Simulation summary

We ran HSE on Cl substituting for S in NiAs-type NbS [P63/mmc] (1 in 18) and found that its substitution energy E_sub is 2.07 eV.

We ran r²SCAN on Al substituting for V in 1T-VSe2 [P-3m1] (1 in 9) (remark: doubtful: it includes the strain energy of another functional's geometry) and found that its substitution energy E_sub is 0.69 eV.

We ran r²SCAN on Ge_Ga (next to 6 Ga, 3 Nb and 3 V) in C2Ga2Nb3V [P3m1, No. 156] (substituted fraction x = 1/8) and found that its substitution energy E_sub is 0.09 eV.

We ran HSE on Sn_Zn in O3SiZn [Ibam, No. 72] (substituted fraction x = 1/8) (remark: doubtful: it includes the strain energy of another functional's geometry) and found that its substitution energy E_sub is 2.11 eV.

We ran MACE-MPA-0 (machine-learned potential) on As_Te (next to 3 In) in AgIn5Te8 [P-42m, No. 111] (substituted fraction x = 1/16) and found that its substitution energy E_sub is 0.50 eV.

We ran DFT-LDA on Fe_Ti in S2Ti [I4_1/amd, No. 141] (substituted fraction x = 1/8) and found that its substitution energy E_sub is 3.37 eV.

When Si_Al in Al2BGaP4 [Amm2, No. 38] (substituted fraction x = 1/8) is calculated with GGA-PBEsol, the substitution energy E_sub is 1.06 eV.

When Ag substituting for Cu in PtNiCuAl3 [P3m1] (1 in 6) is calculated with PET-OMAD-S (machine-learned potential), the substitution energy E_sub is 0.61 eV.

We ran GGA-PBEsol on Sb_Bi in Bi6In8Mg [R-3, No. 148] (substituted fraction x = 1/12) and found that its substitution energy E_sub is -0.10 eV.

We ran GGA-PBEsol on Cl_O (site 2 of 3) in Ge2InKO6 [C2/c, No. 15] (substituted fraction x = 1/24) and found that its substitution energy E_sub is 2.71 eV.

We ran r²SCAN on Ge_Ga in FeGa2Ru3 [P4/mmm, No. 123] (substituted fraction x = 1/8) and found that its substitution energy E_sub is 0.07 eV.

We ran MACE-MPA-0 (machine-learned potential) on Ta substituting for Sr in tetragonal SrHfO3 [I4/mcm] (1 in 8) and found that its substitution energy E_sub is 6.37 eV.

When Ga_Cd (next to 4 S) in Cd3Mg2S4Te [I-4m2, No. 119] (substituted fraction x = 1/15) is calculated with HSE, the substitution energy E_sub is 1.45 eV.

We ran MACE-MPA-0 (machine-learned potential) on P_Sb (site 4 of 5) in Al6AsSb5 [Cm, No. 8] (substituted fraction x = 1/30) and found that its substitution energy E_sub is -0.63 eV.

We ran r²SCAN+rVV10 on S substituting for F (site 4 of 5) in NaZr2VF11 [C2/m] (1 in 22) and found that its substitution energy E_sub is 4.02 eV.

When Au_Hg in Ag2HgI4 [P-42m, No. 111] (substituted fraction x = 1/4) is calculated with r²SCAN, the substitution energy E_sub is 1.41 eV.

When K_Sr in H2O2Sr [Pnma, No. 62] (substituted fraction x = 1/8) is calculated with PET-OMat-S+D3(BJ) (machine-learned potential), the substitution energy E_sub is 4.12 eV.

We ran HSE on W_Au in face-centered cubic Au (substituted fraction x = 1/27) and found that its substitution energy E_sub is 3.16 eV.

We ran r²SCAN+SOC on Bi_Te in Ag3Te4V [P-43m, No. 215] (substituted fraction x = 1/16) (remark: doubtful: it includes the strain energy of another functional's geometry) and found that its substitution energy E_sub is 1.46 eV.

When Eu_K in rhombohedral KNbO3 (substituted fraction x = 1/9) is calculated with GGA-PBEsol, the substitution energy E_sub is -2.56 eV.

When Hg_Zn in Cd3S4Zn [R3m, No. 160] (substituted fraction x = 1/4) is calculated with r²SCAN, the substitution energy E_sub is 1.28 eV.

When In_Sn in Al2N4SnZn [Pm, No. 6] (substituted fraction x = 1/4) is calculated with GGA-PBEsol (remark: doubtful), the substitution energy E_sub is 1.13 eV.

We ran r²SCAN+SOC on Mg_Ta in SiTa2 [I4/mcm, No. 140] (substituted fraction x = 1/16) and found that its substitution energy E_sub is 1.63 eV.

When Al substituting for Si (site 2 of 2) in CaSi3 [I4/mmm] (1 in 48) is calculated with DFT-LDA (remark: doubtful: it includes the strain energy of another functional's geometry), the substitution energy E_sub is -0.07 eV.

When Bi_Co in CsCl-type CoTi (substituted fraction x = 1/16) is calculated with r²SCAN, the substitution energy E_sub is 2.35 eV.

We ran HSE on Nb_Ta in O6SrTa2 [P4/mmm, No. 123] (substituted fraction x = 1/8) (remark: doubtful: it includes the strain energy of another functional's geometry) and found that its substitution energy E_sub is 0.64 eV.

We ran HSE06+D3(BJ) on Sn_S in cinnabar (HgS) (substituted fraction x = 1/12) and found that its substitution energy E_sub is 2.15 eV.

When P_Te (site 2 of 2) in RbTe [P-62m, No. 189] (substituted fraction x = 1/18) is calculated with r²SCAN+rVV10 (remark: doubtful: the cells may differ in a second way, such as a distortion that only some of them made, so their differences needn't come from the stated change), the substitution energy E_sub is 2.06 eV.

We ran r²SCAN+D3(BJ)+SOC on Bi substituting for Te (site 4 of 4) in HfSnS2Te2 [P3m1] (1 in 12) (remark: doubtful: it includes the strain energy of another functional's geometry) and found that its substitution energy E_sub is 1.59 eV.

We ran BEEF-vdW on Au_Cu in CuF6Pd [R-3, No. 148] (substituted fraction x = 1/4) (remark: doubtful: it includes the strain energy of another functional's geometry) and found that its substitution energy E_sub is 2.50 eV.

When Ag substituting for Cu in Mg5CuO6 [C2/m] (1 in 4) is calculated with r²SCAN+rVV10, the substitution energy E_sub is 1.89 eV.

When I_Te (site 1 of 2) in Cu2MgSSiTe3 [Cm, No. 8] (substituted fraction x = 1/12) is calculated with PET-OMat-S (machine-learned potential), the substitution energy E_sub is 0.68 eV.